First-principles data

At the DFT (r2SCAN) level, a Zn atom (bonded to 4 O; to 5 O without the defect; 2.42 Å from the defect) at an O vacancy holding two H (charge 0; as two H on metals; the missing O was bonded to 2 In and 2 Zn; nearest metals Zn at 2.1 Å, In at 2.2 Å, Zn at 2.6 Å, In at 3.2 Å and Ga at 3.4 Å) in low-density amorphous structure of InGaZnO4 at 5.24 grams per cubic centimetre (remark: such values missed their lab check; a learned potential made the glass; includes a lasting rearrangement of the glass) shows a ⁶⁷Zn quadrupolar coupling constant C_Q of 34.1 MHz and an electric-field-gradient (EFG) asymmetry η of 0.24.